Computed values

N on Si's site with added H near the SiO2/Si(001) interface, model 3, z = 0.8 Å into amorphous SiO2, with z = 0 at interface 1 by HSE06 (remark: one site in one model; the passivant doesn't stay bonded at the defect; its depth differs with its charge) → net spin moment (charge state +2) 0.00 μB
rearranged form of fluorinated wurtzite ZnO(10-10), with F, after adsorbing 1.5 HF per nm², removal of one surface atom as H2O(g), 1.34 nm² cell by RPBE//r²SCAN+rVV10 (remark: not checked against measurements; a rebuilt layer, which a real surface needn't reach; an upper bound) → removal energy (at the easiest site found, with any ligands taken from the surface) 1.04 eV